Calculated properties

Experiment gives Ca2BeSi2O7 (P-421m) a density of 3.113 g/cm³ (gugiaite, X-ray density). With r2SCAN+rVV10, we obtain for Ca2BeSi2O7 (space group P-421m) a density of 3.15 g/cm³, an energy above competing phases of -17 meV/atom and a cohesive energy of 6.44 eV/atom.

With r²SCAN, we obtain for Ta2MoC3 (space group Immm) an energy of formation of -0.41 eV/atom.

Calculations on In7AlSb8 (space group F-43m) with HSE06+D3 yield a net moment of 0.00 μB/atom.

With r²SCAN, we obtain for a (104) slab of Sc4PdZn3 (space group P4/mmm) (remark: on (104), S next to Sc, H to Sc and Zn) an energy of H2S's fragments side by side in r2SCAN of -2.50 eV.

Calculations on Ag2CuSbTe4 (space group I-42m) (compare: mixture) with PBEsol against the same mixture relaxed again yield an energy in PBEsol above the mixture of its competing phases of 89 meV per atom.

With r²SCAN, we obtain for ZnGa2GeN4 (space group I-42m) a binding energy of a hydrogen-like donor of 26.1 meV, an orbital radius of a hydrogen-like donor of 27.3 Å and a static permittivity that screens a point charge of 10.1.

With GGA-PBEsol, we obtain for Pr2CuGa3 (space group P3m1) a bulk modulus of 76 GPa.

With r2SCAN+U, we obtain for Ca24Co5GaO36 (space group P-3) a shear modulus of 66 GPa and a Young's modulus of 169 GPa.

Calculations on SrCa2Sb2 (space group P-3m1) with HSEsol yield an energy of formation of -1.19 eV/atom.

With r²SCAN, we obtain for a (10-17) slab of Fe5Co2 (space group R-3m) a work function of 4.92 eV.

Calculations on the (111) surface of La6Ir3Pd (space group Amm2) with r²SCAN yield a surface energy of 0.77 J/m2.

With r2SCAN+rVV10, we obtain for the (11-3) surface of UCo3Si2 (space group C2/m) a work function of 4.27 eV.